Relaxed structures from a DFT study of the aqueous cleavage of the Ti-O bond of Ti(OH)F2-OTi(OH)3 (a cluster model of TiO2) by acid hydrolysis with H3O⁺; 3 further explicit waters, hydrolysis

They can include metastable forms and fragments. Learned potentials proposed many of the starting structures.

The reactants' complex (2 F, 13 H, 9 O and 2 Ti atoms, charge +1, singlet), relaxed in B3LYP-D4 in a continuum of water:
26
pbc="F F F"
O 0.43 -2.668 0.85
Ti -0.465 -2.257 -0.634
O -2.217 -1.895 -0.179
O -0.385 -3.586 -1.855
O 0.263 -0.715 -1.353
Ti 0.908 0.912 -1.133
O -1.032 1.733 -1.381
F 1.289 1.403 -2.833
F 2.587 0.543 -0.568
O 1.655 -0.809 2.394
O 1.321 3.055 -0.705
O 0.37 1.022 0.901
O -2.296 0.672 0.691
H 0.907 -2.041 1.457
H -2.951 -2.162 -0.757
H 0.049 -4.446 -1.732
H -1.074 2.703 -1.415
H 2.623 -0.776 2.319
H 1.469 -0.834 3.347
H 2.079 3.46 -1.158
H -3.074 0.954 1.195
H 1.411 3.287 0.234
H 0.85 0.385 1.495
H -0.599 0.901 1.066
H -1.694 1.438 -0.694
H -2.425 -0.279 0.449

The products' complex (2 F, 13 H, 9 O and 2 Ti atoms, charge +1, singlet), relaxed in B3LYP-D4 in a continuum of water:
26
pbc="F F F"
O -2.181 -0.232 0.302
Ti -1.504 -1.756 -0.455
O -0.713 -1.32 -2.045
O -2.763 -3.002 -0.7
O -0.221 -2.31 0.737
Ti 1.495 1.122 1.667
O 2.246 0.419 0.268
F 2.605 0.865 3.08
F 1.797 2.906 1.571
O 0.449 -0.474 2.493
O -0.254 2.82 -1.274
O 1.202 0.597 -2.069
O -0.356 1.557 0.995
H -3.082 -0.13 0.652
H -0.814 -1.845 -2.857
H -2.867 -3.883 -0.304
H 1.89 0.473 -0.696
H 0.867 -0.899 3.26
H 0.18 -1.207 1.855
H 0.536 -2.864 0.482
H 0.273 3.634 -1.262
H 0.313 2.146 -1.715
H 0.524 -0.124 -2.143
H 1.786 0.509 -2.838
H -1.055 0.86 0.833
H -0.353 2.141 0.163

The products' complex (2 F, 13 H, 9 O and 2 Ti atoms, charge +1, singlet), relaxed in B3LYP-D4 in a continuum of water:
26
pbc="F F F"
O -1.188 1.384 -0.165
Ti -0.03 1.706 1.24
O 0.408 3.554 0.075
O -0.313 2.9 2.577
O 1.741 1.213 0.873
Ti 0.647 -2.216 -0.95
O -0.557 -0.649 -1.749
F 1.203 -3.852 -0.39
F 1.297 -2.335 -2.647
O -0.646 -1.99 0.67
O -0.429 0.133 2.148
O -1.122 -3.367 -1.708
O 1.798 -1.149 -0.184
H -1.68 2.077 -0.633
H 1.044 4.182 0.457
H -0.388 3.864 2.486
H 0.683 3.424 -0.847
H -1.59 -2.186 0.561
H -0.568 -1.178 1.268
H -0.809 0.119 -1.157
H -0.096 -0.049 3.042
H -0.247 -0.27 -2.587
H -1.435 -4.114 -1.173
H -1.911 -2.843 -1.924
H 2.354 1.863 0.493
H 1.834 -0.22 0.224

The reactants' complex (2 F, 13 H, 9 O and 2 Ti atoms, charge +1, singlet), relaxed in B3LYP-D4 in a continuum of water:
26
pbc="F F F"
O -0.75 -0.893 1.468
Ti -0.091 -1.421 -0.499
O -1.538 -0.505 -1.222
O -1.47 -3.083 -0.104
O 1.064 -0.032 -0.384
Ti 1.166 1.727 0.065
O 1.155 -2.709 0.757
F 2.774 1.703 0.926
F 1.874 2.433 -1.495
O 0.545 -2.351 -1.914
O 0.065 1.589 1.587
O 0.994 3.898 0.465
O -0.718 2.049 -1.018
H -1.683 -1.038 1.691
H -0.541 0.076 1.646
H -2.373 -2.848 0.168
H 2.016 -2.964 0.386
H -1.165 -3.754 0.53
H 0.299 -3.249 -2.19
H -0.568 2.253 1.901
H -1.167 1.174 -1.177
H -1.97 -0.816 -2.034
H 0.251 4.249 0.983
H 1.089 4.482 -0.305
H 1.324 -2.408 1.665
H -0.583 2.441 -1.895
